Mn$_2$SSe [P$\bar{6}$m2]; LDA; mean Fermi speed 2.446 10⁵ m/s; highest spin magnetic moment among all atomic sites 3.334 Bohr magnetons